- substrate-free ZrO2 film with a thickness of 8 cation layers, cut parallel to the (101) plane of the polar Pca21 crystal, polar along c, added OH⁻/H⁺ ion pairs at 2 per 37 Å² cell, anion on the positive face and cation on the negative: PBEsol on r²SCAN+rVV10 geometries (remark: not checked against measurements; includes the effect of the field from its faces' net charge; the bare film is only metastable; it may have no barrier to the lower form; only metastable) ΔE_rxn per pair of charges added to the faces (clean-slab reference, H2O consumed, exothermic if negative) -1.974 eV
- amorphous-phase Ga2O3, O atom (neighbours Ga at 1.80 Å (which has 4 O), Ga at 1.83 Å (4 O), Ga at 1.92 Å (5 O)), no defects, quench #5: r²SCAN ΔSCF (remark: not checked against measurements; a learned potential made the glass) O 1s chemical shift in binding energy, referenced to the average of all O sites in the defect-free film 0.47 eV
- wurtzite ZnO with Li on 8.33% of the cation sites and Al on 8.33% of the cation sites, stress-free, one quasi-random Zn40Li4Al4O48 cell, uniform polarization reversal through the layered hexagonal structure: r2SCAN meta-GGA (remark: not checked against measurements) ferroelectric switching barrier 78.3 meV per formula unit, reaction energy of polarization switching, E_final − E_initial, without dopant rearrangement -0.1 meV per formula unit, P_sp (half the switching charge along c) 84.7 μC cm⁻²
- bare monoclinic HfO2(001), Cl atom (in AlCl2; bonded to Al, and to Hf of the surface) of reacted AlCl3 (split into AlCl2 (on Hf and O) and Cl (on Hf)), coverage 0.95 per nm²: r²SCAN+rVV10 (remark: the surface is metastable, as it has a lower form; other products may be lower) bond distance R(Cl–Al) 2.23 angstrom, Cl–Hf bond length to the surface 2.74 angstrom, perpendicular height above the outermost heavy atom of the adsorbate-free substrate 1.3 angstrom
- amorphous form of HfF4, ligand transfer F* + BBr3 → Br* + BFBr2, which hands Br to a top Hf atom (originally bonded to 6 F), 1.39 nm² slab cell: r²SCAN+rVV10 (remark: this method missed its lab check on barriers; one site of one small amorphous model) activation energy referenced to the starting configuration of the path 0.04 eV, transition-state energy relative to the separated reactants -0.39 eV, reverse reaction barrier with the products still adsorbed 0.38 eV
- aqueous-phase oxidation of GeH2(OH)-SeGeH3 (a model cluster for GeSe) with H2O2 at the Ge-Se bond, with 3 extra water molecules treated explicitly, 1 mol L⁻¹ etchant, oxidation via a multistep mechanism: ωB97M-V/SMD//B3LYP-D4 (remark: this method missed its lab check; probably too high, as this functional overestimates saddles with a long O-O bond) ΔG(TS1) relative to reactants at infinite separation, Se-O forms, O-O breaks, 2 H transfers, 25 °C 143.0 kJ/mol
- clean GaN(10-10) surface, ordered monolayer of the amine C8H19N (R-NH2 → RNH2*, R = octyl), packing density 4.06 molecules/nm², 2 per supercell: rev-vdW-DF2 (remark: protons moved, so the layer isn't quite the equation's product) count of tail torsion angles in the gauche state 0 per cell, number of adsorbate–surface bonds averaged over the molecules 1 per molecule, average N(molecule)–Ga(surface) bond distance 1.98 angstrom
- Br/Ge(100)-(2×1) with Br-Ge-Ge-Br dimers, etch step (*Ge)GeBr3 + HCl(g) → *GeH + GeBr3Cl(g) (HCl breaking the last Ge-Ge back bond; once the site has reacted with 2 Br2), A_cell = 1.28 nm²: RPBE//r²SCAN+rVV10 (remark: not checked against measurements; includes the strain of a crowded layer; may include the relief of strain in an etched pit; other bonds change too) relative energy of the separated products (separated reactants = 0) -3.80 eV, reaction energy from separated reactants to adsorbed products -3.66 eV, desorption energy of the gas-phase product -0.13 eV
- zinc oxide (ZnO) [P6_3mc], wurtzite, uniaxial tension along [2-1-13], all other stress components relaxed: r2SCAN meta-GGA (remark: on a k-mesh that may miss the band edges) calculated E_gap (tensile strain = 0%) 1.23 eV, calculated E_gap (tensile strain = 1%) 1.21 eV, calculated E_gap (tensile strain = 2.5%) 1.19 eV, calculated E_gap (tensile strain = 5%) 1.14 eV, calculated E_gap (tensile strain = 7.5%) 1.09 eV, calculated E_gap (tensile strain = 10%) 1.03 eV
- initially bare 4H-SiC(11-20), after adsorbing 18.6 Cl per nm², reaction HCl(g) → Cl(surface) + 1/2 H2(g), 1.07 nm² cell: RPBE//r²SCAN+rVV10 (remark: r2SCAN+rVV10 missed its lab check on metals; a rebuilt layer, which a real surface needn't reach) cumulative average reaction energy up to this coverage, starting from zero -0.19 eV
- Mn diffusion along the Σ3(112)[1-10] symmetric tilt GB in fcc Cu: RPBE (remark: the same calculation in r2SCAN missed its lab check) Q along [1-10] (formation + migration) 1.14 eV, Q along [11-1] (formation + migration) 1.36 eV, activation energy in the easiest direction minus the bulk value -0.51 eV, activation enthalpy of s·δ·D_gb relative to volume diffusion, lowest-energy direction -0.60 eV
- IrCl(CO)3 on Al/Ir-terminated IrAl(110) with 5.9 preadsorbed Cl atoms/nm², slab cell with a surface area of 1.02 nm²: rev-vdW-DF2 (remark: the layer rearranges into a higher form than its reference, and a lower one may exist; an adsorbed state may be short-lived) longest intra-adsorbate C-O bond length 1.19 angstrom, intra-adsorbate Ir–Cl bond length 2.61 angstrom
- (001)-oriented polar orthorhombic ZrO2 (space group Pca2_1) between short-circuited oxygen-terminated RuO2(100) electrodes, 8 cation planes thick, rutile RuO2 strained to fit the film, abrupt single-domain model, polarization counted from cubic fluorite, polarized from bottom to top, with one O moved from the film's outermost layer into the electrode at the bottom interface, one per 80 Å², neutral cell, planes counted from the interface that the polarization points away from: r²SCAN+rVV10 (remark: not checked against measurements; an electrode reconstructed; the film's middle turned into the tetragonal phase) DOS(E_F) of cation plane 7 0.0021 per eV per cation, DOS(E_F) of cation plane 8 0.039 per eV per cation
- polar orthorhombic Hf0.5Zr0.5O2 (space group 29) with a cation-site Ce fraction of 12.5%, (001) film, +2% biaxial strain, Hf14Zr14Ce4O64 SQS cell, homogeneous polarization switching via Pbcm with O crossing the cation planes: GGA-PBEsol (remark: the same calculation in r2SCAN+rVV10 missed its lab check; real films switch at far lower fields) theoretical intrinsic coercivity from the steepest slope of the polarization-reversal path, forward 14.4 MV/cm, backward intrinsic coercive field (maximum-slope estimate from the switching path) 14.4 MV/cm
- slab of Al0.25Ga0.75N with Si3N4-covered polar faces, Si atom (bonded to 4 N at 1.69 to 1.81 Å; 1.7 Å from the defect's centre; 3.0 Å into the amorphous Si3N4 from the interface at the N face (000-1) of Al0.25Ga0.75N) at an N vacancy (charge +3; 4.0 Å into the amorphous Si3N4 from the interface at the N face (000-1) of Al0.25Ga0.75N) in a stack: PBEsol ΔSCF on HSE06 geometries (remark: atoms' shifts narrowly missed their lab check; one small model of the interface; the frozen core made Si's shifts 12% too large in test molecules) Si 2p core-level shift with respect to the mean binding energy in the interior of a-Si3N4 without the defect 1.04 eV, Si 2p ΔBE (initial-state part, ref. mean BE inside a-Si3N4 without the defect) 1.07 eV, final-state shift ΔE_FS(Si 2p) vs. the mean line inside a-Si3N4 without the defect -0.03 eV
- InAs (F-43m) with Ca on 6.25% of the In sites (1.1×10²¹ cm⁻³), periodic array of neutral dopants, at the undoped r2SCAN+rVV10 lattice, no spin-orbit coupling: LAK on r²SCAN geometries (remark: the same calculation in HSE06 missed its lab check) calculated shift in bandgap energy from the undoped to the doped crystal (host-like band edges) 0.214 eV
- (001)-stacked superlattice of perovskite-structured CaTiO3 and CaHfO3, layer thicknesses of 1 and 1 cation planes, no external stress, P21 phase, pseudocubic a ≤ b: r²SCAN+rVV10 (remark: this method missed its lab check; the cell is polar, so this may be a frozen ferroelectric's response) soft-mode frequency ω_s in the a direction 99 cm⁻¹, b-axis soft-mode frequency 147 cm⁻¹, c-axis soft-mode frequency 132 cm⁻¹, soft-mode fraction of the ionic dielectric constant along a 0.12, relative contribution of the soft mode to the lattice dielectric constant along b 0.16, fraction of the c-axis ionic permittivity due to the soft mode 0.10
- fully H-covered Si(110) (one terminal H per top Si), surface Si atom (bonded to 3 Si, and to F of the adsorbate; level with the adsorbate-free surface's top heavy atom) beside reacted NF3 (split into F2HN (with H from the slab, with no bond to the surface) and F (on Si)), surface coverage 0.80 nm⁻²: r²SCAN on r²SCAN+rVV10 geometries (remark: other products may be lower) net Bader charge of the silicon atom in the ground state 0.69 e, Bader charge of Si with the core hole (hole charge included) -0.38 e
- hexagonal germania, Hf_Ge-P_Ge, charge +1, C1 symmetry, local vibrational mode: the highest of 9, mainly a stretch of O-P: r2SCAN meta-GGA (remark: its lab check passed, but had no case like this) harmonic isotopic shift on replacing ¹⁶O with ¹⁸O at a site 1.52 Å from the defect's P -18.2 cm⁻¹
- RuTi [Pm-3m], vacancy-assisted rhodium migration, initial configuration Rh on Ti site plus V(Ti), ground-state pair has Rh shifted to the Ru site: r2SCAN meta-GGA (remark: not checked against measurements; an upper bound; activation energies built on it missed their lab check) migration barrier in all three dimensions 2.59 eV, energy of the highest solute–vacancy exchange transition state above the lowest-energy solute–vacancy pair 1.21 eV
- tin dioxide (SnO2) [P4_2/mnm], rutile-type structure, shear on (001) along [010], other stresses relaxed: RPBE τ_true(γ = 21%) 14.8 GPa, τ_true(γ = 24.5%) 16.6 GPa, τ_true(γ = 28%) 18.3 GPa, τ_true(γ = 31.5%) 19.9 GPa, τ_true(γ = 35%) 21.2 GPa, τ_true(γ = 36.8%) 21.8 GPa
- AuAl2 [Fm-3m], Ir on Al's site, rich limits set by the pure elements or spontaneous vacancies, ignoring other compounds: RPBE on r²SCAN geometries (remark: not checked against measurements) defect formation energy of dissolved Ir, Au-rich chemical potentials, bulk Ir reference 0.83 eV, defect formation energy of dissolved Ir, Al-rich chemical potentials, bulk Ir reference 1.45 eV
- amorphous-phase In2O3, H atom (neighbours In at 1.80 Å (which has 5 O); nearest O at 2.62 and 2.85 Å) at an O vacancy holding one H (charge +1; as H on metal; the missing O was bonded to 4 In; nearest metals In at 2.0 Å, In at 2.4 Å, In at 2.5 Å, In at 2.6 Å and In at 3.4 Å): HSE06 on r²SCAN geometries (remark: such values missed their lab check, which had only other elements; a learned potential made the glass) ²H quadrupole coupling constant C_Q 0.051 MHz, asymmetry parameter of the nuclear quadrupole interaction 0.10
- titanium disilicide (TiSi2) [Cmcm], isolated [001] wire in vacuum, 0.95 nm in diameter,, wire stoichiometry Ti6Si12, 18 atoms in the 1D unit cell: r2SCAN meta-GGA (remark: this method missed its lab check on elements' work functions; magnetic here, unlike the bulk, perhaps spuriously) Φ 4.25 eV
- Si0.5Ge0.5(100)-(2×1), with one H on each dimer atom, etch step (*Ge)(*Si)(*SiH)Ge(OH) + H2O(g) + H2O(g) → (*Ge)(*Si)Ge(OH)2 + *SiH2 + H2O(g) (H2O breaking the Ge-Si dimer bond, with a second H2O as the proton's relay), at the Ge that starts bonded to O at 1.81, Si at 2.40, Si at 2.48 and Ge at 2.45 Å, whose 2.48 Å bond breaks, 1.22 nm² cell: r²SCAN+rVV10 (remark: its k-points omit Γ, so the gap may be too wide; one random arrangement of the alloy) slab HOMO energy vs. vacuum before the reaction step -5.05 eV, LUMO level of the slab before the etch step (E_vac = 0) -3.40 eV, highest occupied energy level of the slab relative to vacuum after the reaction step and removal of any gaseous product -4.93 eV, E_LUMO − E_vac of the slab (after the step, any gaseous product desorbed) -3.21 eV
- hydroxylated α-Al2O3(0001) surface bearing 15.3 bridging OH per nm², reaction O-H* + PCl3 → O-PCl2* + HCl (first ligand exchange), A_cell = 1.37 nm²: transition-state theory on RPBE//r²SCAN+rVV10 (remark: r2SCAN+rVV10 missed its lab check on barriers) base-10 logarithm of the forward reaction rate (s⁻¹ per vacant site) for the gaseous reactant at 1 Torr and 100 °C -13.9, base-10 logarithm of the forward reaction rate (s⁻¹ per vacant site) for the gaseous reactant at 1 Torr and 200 °C -10.6, base-10 logarithm of the forward reaction rate (s⁻¹ per vacant site) for the gaseous reactant at 1 Torr and 300 °C -8.5, base-10 logarithm of the forward reaction rate (s⁻¹ per vacant site) for the gaseous reactant at 1 Torr and 400 °C -6.9
- the gas-phase reaction InH3(py) → InH3 + pyridine, py: pyridine: ωB97M-V//PBE0-D3(BJ) (remark: this method missed its lab check) G(products) − G(reactants) at 500 K and 1 bar 13 kJ/mol, G(products) − G(reactants) at 700 K and 1 bar -14 kJ/mol
- gallium zinc oxide (amorphous, 2 Ga per 1 Zn), O atom (bonded to 3 Ga; to 3 Ga and 1 Zn without the defect; 3.50 Å from the defect) at an O vacancy (charge +2; the missing O was bonded to 3 Ga; nearest metals Ga at 2.5 Å, Ga at 3.3 Å, Zn at 3.3 Å, Zn at 3.4 Å and Ga at 3.5 Å): r2SCAN meta-GGA (remark: such values missed their lab check; a learned potential made the glass; includes a lasting rearrangement of the glass) ¹⁷O quadrupolar coupling constant C_Q 4.52 MHz, asymmetry parameter of the nuclear quadrupole interaction 0.62
- gallium zinc oxide (amorphous, 5 Ga per 1 Zn), O atom (bonded to 3 Ga; 3.26 Å from the defect) at interstitial H (charge -1; as a hydroxyl; nearest metals Ga at 2.3 Å, Ga at 2.3 Å, Zn at 3.0 Å, Ga at 3.0 Å and Ga at 3.1 Å): LAK on r²SCAN geometries (remark: such values missed their lab check; a learned potential made the glass; the structure isn't a minimum in HSE06; metals trap two of the electrons) ¹⁷O quadrupolar coupling constant C_Q 5.39 MHz
- indium gallium oxide (amorphous, 3 In per 1 Ga), O atom (of a hydroxyl; neighbours Ga at 2.11 Å (which has 6 O), In at 2.27 Å (6 O), In at 2.57 Å (6 O); H at 0.974 Å; 0.97 Å from the defect) at interstitial H (charge +1; as a hydroxyl; nearest metals Ga at 2.4 Å, In at 2.6 Å, In at 2.7 Å, In at 2.8 Å and In at 3.1 Å): r2SCAN meta-GGA (remark: such values missed their lab check; a learned potential made the glass) ¹⁷O quadrupolar coupling constant C_Q -5.85 MHz, asymmetry parameter of the nuclear quadrupole interaction 0.31
- Si2N• dangling-bond center near the nitrided SiO2/Si(110) interface, 0.3 Å into the amorphous SiO2 from interface 2, total charge 0, reaction: N-H → bare N + H on a nearby anion: r²SCAN + transition-state theory with a kT/h prefactor (remark: one path at one site in one model; not checked against measurements) log10(k_f/s⁻¹) with zero-point energy correction at 125 °C -14.9, log10(k_f/s⁻¹) with zero-point energy correction at 400 °C -3.3
- amorphous phase of In-Ga-Zn-O with 2:3:1 cation stoichiometry, O atom (neighbours Zn at 1.93 Å (which has 4 O), In at 2.10 Å (5 O), In at 2.16 Å (5 O); 2.26 Å from the defect) at an O vacancy holding one H (charge +1; as H on metal; the missing O was bonded to 2 In and 1 Ga; nearest metals Ga at 1.9 Å, In at 1.9 Å, In at 2.5 Å, Ga at 2.9 Å and Zn at 3.0 Å): LAK on r²SCAN geometries (remark: such values missed their lab check; a learned potential made the glass) ¹⁷O quadrupolar coupling constant C_Q 2.87 MHz, asymmetry parameter of the nuclear quadrupole interaction 0.69